* γ2-CoZn13: rev-vdW-DF2 shortest Co-Zn interatomic distance 2.517 Å, nearest-neighbor Zn-Zn distance 2.532 Å